First-principles data

tetradymite-type Bi2Te2Se, [1-100] axis strained uniaxially by +3% by HSE06+D3(BJ) => calculated electronic band gap 0.23 eV [experiment: Bi2Te2Se (R-3m): band gap = 0.3 eV (n-type)]
orthorhombic In3Ga2AlAs6 in Pmm2 by PBEsol (remark: doubtful: the gap is so narrow that the bands may be crossed or inverted) => calculated electronic band gap 0.10 eV
monoclinic Y4AsP2Se in P2/m by r²SCAN+SOC => calculated electronic band gap 0.00 eV
Sc2LaCu in P4mm by HSE06 => calculated electronic band gap 0.00 eV
ScZn3 in Fm-3m by BEEF-vdW => calculated electronic band gap 0.00 eV
tetragonal InB4PSb4 in I-4 by BEEF-vdW => calculated electronic band gap 0.78 eV
tetragonal In4C2SSe in I-4 by r²SCAN => calculated electronic band gap 0.79 eV
orthorhombic NbGa in Cmcm, biaxial ε∥ = -1%, (010) plane by HSE06 => calculated electronic band gap 0.00 eV
hexagonal ZrAuZn in P6_3/mmc by HSE06 => calculated electronic band gap 0.00 eV
La2InGa in Fm-3m by HSE06 => calculated electronic band gap 0.00 eV
orthorhombic SnSi7 in Amm2, cell parameters taken from GeSi7 by rSCAN => calculated electronic band gap 0.23 eV
δ-WN in P-6m2 by SCAN => calculated electronic band gap 0.00 eV